Simulation summary

We ran r2SCAN meta-GGA on CaAuSb (P63/mmc) and found that its volumetric mass density is 7.75 g/cm3, its cohesive energy is 3.60 eV per atom and its Fermi-level density of states is 0.04 per eV per atom.
When Ni6ZnSn (P-6m2) is calculated with r2SCAN meta-GGA, the volumetric mass density is 9.40 g/cm3 and the Fermi-level density of states is 0.97 per eV per atom.
When TbMg6 (R-3m) (treated as non-magnetic) is calculated with DFT (PBE), the volumetric mass density is 2.97 g/cm3 and the Fermi-level density of states is 0.55 per eV per atom.
In experiments on V2O5 (Pmmn), the density is 3.357 g/cm³ and the cohesive energy is 5.6292 eV per atom (0 K). We ran r2SCAN meta-GGA on V2O5 (I213) and found that its volumetric mass density is 1.52 g/cm3, its E_hull (compound itself excluded from the hull) is 72 meV/atom and its cohesive energy is 5.77 eV per atom.
When BaU2O7 (I4/mmm) is calculated with r2SCAN meta-GGA, the volumetric mass density is 8.12 g/cm3 and the cohesive energy is 6.52 eV per atom.
We ran r²SCAN+rVV10 on Cd3SbI3 (Pmm2) and found that its volumetric mass density is 5.12 g/cm3 and its cohesive energy is 2.05 eV per atom.
Experimentally, RbI (Fm-3m) has a density of 3.564 g/cm³ (NaCl structure, 298 K, X-ray density, X-ray diffraction). We ran rev-vdW-DF2 on rock-salt RbI (Fm-3m) and found that its volumetric mass density is 3.60 g/cm3 and its E_hull (compound itself excluded from the hull) is -267 meV/atom.
When Pa3UN6 (R3) is calculated with DFT (PBE), the volumetric mass density is 10.95 g/cm3, the E_hull (compound itself excluded from the hull) is 181 meV/atom, the cohesive energy is 7.33 eV per atom and the Fermi-level density of states is 0.60 per eV per atom.
When Na2FeS2 (Ibam) is calculated with DFT (PBE), the volumetric mass density is 2.66 g/cm3, the E_hull (compound itself excluded from the hull) is 25 meV/atom and the cohesive energy is 3.47 eV per atom.
When U3TaN4 (I4/mmm) is calculated with r2SCAN meta-GGA, the volumetric mass density is 14.71 g/cm3, the E_hull (compound itself excluded from the hull) is 107 meV/atom, the cohesive energy is 6.83 eV per atom and the Fermi-level density of states is 1.04 per eV per atom.
When Zr4CdSi2 (Cmmm) is calculated with r2SCAN meta-GGA, the volumetric mass density is 6.59 g/cm3, the cohesive energy is 5.14 eV per atom and the Fermi-level density of states is 0.51 per eV per atom.
As measured, MgS (Fm-3m) has a density of 2.68 g/cm³ (pycnometry) and a cohesive energy of 4 eV per atom (from formation heats). When NiAs-type MgS is calculated with r2SCAN meta-GGA, the volumetric mass density is 2.55 g/cm3, the E_hull (compound itself excluded from the hull) is 269 meV/atom and the cohesive energy is 3.74 eV per atom.